First-principles data

Q: What does PET-MAD-S 1.6 (machine-learned potential) give for LiAg5Sn2 (space group #6)?
A: The V/N is 18.5 Å³ per atom.